[r2SCAN+rVV10] suredaite (PbSnS3): net moment = 0.00 μB per atom
[r²SCAN] triclinic Rb4Ho4TcGe in P-1, #2: energy of formation = -0.20 eV per atom
[rev-vdW-DF2] orthorhombic S in I222, #23: net moment = 0.00 μB per atom
[r2SCAN+rVV10] orthorhombic Ti3CTe in Pnma, #62: calculated band gap = 0.00 eV
[r²SCAN] (001)-oriented tetragonal CuGa2AsSe2 surface in I-4m2, #119: ionization potential = 4.87 eV
[r²SCAN] Na2PtZrO5 in Pnma: density = 5.37 g/cm³, cohesive energy = 5.08 eV/atom
[r2SCAN+rVV10] GeTe in R3m, (0001) surface: surface energy = 0.21 J/m²
[r²SCAN] orthorhombic Th5Be3Si3 in Amm2, #38: shear modulus = 64 GPa, Young's modulus = 156 GPa